Simulation summary

AgCuHgSnTe$_4$ in I-4, temperature: 300 | Boltzmann equation in the hybrid HSE06 | mean phonon thermal conductivity at room temperature from Boltzmann transport with the HSE06 hybrid functional 1.73 W/m·K | phonon thermal conductivity κ$_{ph}$ in the direction where it is lowest, from the Boltzmann equation with HSE06 at room temperature 1.60 W/m·K | ratio of largest to smallest principal lattice thermal conductivity at room temperature from the phonon Boltzmann equation at the HSE06 level 1.12 | average fractional linewidth Γ/ω at room temperature from the HSE06 phonon BTE 4.30 % | κ$_C$/(κ$_P$ + κ$_C$) at room temperature (phonon BTE, HSE06) 4.00 %